Simulation summary

bare Pd(111), surface Pd atom (bonded to 9 Pd, and to I of the adsorbate; level with the adsorbate-free surface's top heavy atom; one of 6 alike) beside reacted SiH2I2 (split into SiH (on Pd), H (on Pd) and 2 × I (on Pd)), coverage 0.95 per nm² | PBEsol ΔSCF on r2SCAN+rVV10 geometries (remark: its lab check passed, but had no case like this; other products may be lower) | binding energy of the Pd 3d5/2 photoemission line (zero at the Fermi level, calibrated using one measured line): 335.08 eV | Pd 3d5/2 binding energy shift relative to the substrate peak: -0.01 eV